| compound | symmetry | system | theory | MLIP-BTE mean free path Λ_50 at 50% thermal conductivity accumulation at room temperature [nm] |
|---|---|---|---|---|
| LiKS | P4/nmm, No. 129 | temperature: 300 | Boltzmann equation in PET-MAD (on a structure that the potential relaxed and DFT didn't) | 13.6 |
| LiZnSb | F-43m | temperature: 300 | Boltzmann equation in PET-MAD (on a structure that the potential relaxed and DFT didn't) | 24.1 |